SnSi5C3Ge3 in P3m1, No. 156 by r2SCAN (remark: doubtful) -> electronic density of states near the Fermi level (within about 0.4 eV) 0.205 states/eV per atom
ordered Ba0.5Sr0.5In2O4 in Pm, No. 6, external pressure of 12 GPa by r2SCAN -> cell parameter a 6.185 Å, unit cell dimension b 4.200 Å, cell length c 7.722 Å, mass per unit volume 6.857 g/cm3, nearest-neighbor distance averaged over all atoms 2.177 Å, minimum first-shell distance around O 2.111 Å